With r2SCAN meta-GGA, we obtain for tetragonal Cu1 In5 Sc1 [P4/mmm, No. 123] a shear modulus of 17.7 GPa, a modulus of elasticity in tension of 48.9 GPa, a Poisson's ratio σ of 0.38, a density of 7.34 g cm⁻³, a K of 65.9 GPa and a universal anisotropy index A^U of 0.86. Calculations on tetragonal Ca1 Ga3 Ni1 [I4mm, No. 107] with r2SCAN meta-GGA yield a shear modulus of 34.4 GPa, a modulus of elasticity in tension of 90.1 GPa, a Poisson's ratio σ of 0.31, a density of 5.71 g cm⁻³, a K of 77.7 GPa and a universal anisotropy index A^U of 0.48. With r2SCAN meta-GGA, we obtain for monoclinic Ni1 Sc3 Si3 [C2/m, No. 12] a shear modulus of 77.4 GPa, a modulus of elasticity in tension of 191 GPa, a Poisson's ratio σ of 0.23, a density of 3.95 g cm⁻³, a K of 119 GPa and a universal anisotropy index A^U of 0.06. Calculations on Y4Cu3Ga [R-3m] with r2SCAN meta-GGA yield a shear modulus of 33.8 GPa, a modulus of elasticity in tension of 88.0 GPa, a Poisson's ratio σ of 0.30, a density of 6.00 g cm⁻³, a K of 73.2 GPa and a universal anisotropy index A^U of 0.17. With r2SCAN meta-GGA, we obtain for hexagonal Al3 C6 Hf4 [P6_3/mmc, No. 194] a shear modulus of 178 GPa, a modulus of elasticity in tension of 419 GPa, a Poisson's ratio σ of 0.18, a density of 9.25 g cm⁻³, a K of 216 GPa and a universal anisotropy index A^U of 0.03. Calculations on tetragonal Hf2 Ni4 Sb4 Zr1 [I-42m, No. 121] with r2SCAN meta-GGA yield a shear modulus of 70.8 GPa, a modulus of elasticity in tension of 178 GPa, a Poisson's ratio σ of 0.25, a density of 8.88 g cm⁻³, a K of 120 GPa and a universal anisotropy index A^U of 0.02. With r2SCAN meta-GGA, we obtain for YNiGaAl3 [Cmcm] a shear modulus of 60.7 GPa, a modulus of elasticity in tension of 151 GPa, a Poisson's ratio σ of 0.24, a density of 4.87 g cm⁻³, a K of 97.0 GPa and a universal anisotropy index A^U of 0.33. With r2SCAN+rVV10, we obtain for monoclinic La6 P2 Sn1 Te3 [C2/m, No. 12] a shear modulus of 34.8 GPa, a modulus of elasticity in tension of 88.0 GPa, a Poisson's ratio σ of 0.27, a density of 6.04 g cm⁻³, a K of 62.5 GPa and a universal anisotropy index A^U of 1.7.